At the r²SCAN level, Nb2InB3 (space group Cmmm) shows a heat of formation of -0.64 eV atom⁻¹.
At the r2SCAN+rVV10 level, LiCuSnTe2 (space group Pnma) shows a heat of formation of -0.43 eV atom⁻¹.
At the r2SCANh level, NaSr3GaAs2Te2 (space group P21/c) shows a heat of formation of -1.40 eV atom⁻¹.
At the r²SCAN level, Hf3Ta2Si3B (space group P63/mcm) shows a heat of formation of -0.84 eV atom⁻¹.